Computed values

Calculations on Sn on In's site near the interface of amorphous Al2O3 on bixbyite In2O3(001) (0.9 Å into the bixbyite In2O3 from interface 1) with TASK (remark: one site in one model; shallow levels aren't counted) yield a stable charge across the gap of bixbyite In2O3 of 1 e.